First-principles data

## amorphous InGaZnO4 of low density (5.24 g/cm³), O atom (neighbours Ga at 1.87 Å (which has 5 O), Zn at 1.96 Å (4 O), In at 2.10 Å (5 O)), defect-free, quenched sample 4
r²SCAN ΔSCF results
remark: not checked against measurements; a learned potential made the glass
XPS chemical shift ΔEb of the O 1s level relative to its mean in the defect-free film: -0.47 eV

## hydroxylated monoclinic ZrO2(-111), with 4.5 bridging OH per nm², N atom (in C11H24HfN3; bonded to 2 C and Hf; N-C 1.44 to 1.45 Å, N-Hf 2.04 Å) of reacted HfCp(NMe2)3 (turned into C11H24HfN3 (with H from the slab, on O)), coverage 0.75 per nm²
r²SCAN+rVV10 results
remark: other products may be lower
height h above the top non-H atom of the adsorbate-free slab: 3.1 Å

## rock salt Al0.83Sc0.17N with Lu on 8.33% of the cation sites, stress-free, one quasi-random Al36Sc8Lu4N48 cell
r²SCAN+rVV10 results
remark: this method missed its lab check
energy relative to the wurtzite-type (B4) structure: 204.8 meV per formula unit

## amorphous In-Ga mixed oxide with a molar In-to-Ga ratio of 3:1, In atom (with a share of the trapped electrons; neighbours O at 2.11, 2.11, 2.26 and 2.42 Å; nearest metal Ga at 2.74 Å; 1.66 Å from the defect) at an O vacancy holding one H (charge -1; as H on metal; the missing O was bonded to 3 In and 1 Ga; nearest metals Ga at 1.3 Å, In at 1.7 Å, In at 2.6 Å, In at 2.6 Å and In at 3.7 Å)
DFT (r2SCAN) results
remark: a learned potential made the glass; metals trap two of the electrons, and in HSE06 such forms are almost never as stable as charge +1
gain ΔNs in sphere-integrated s-state occupation, referenced to the same atom in the defect-free system: 0.12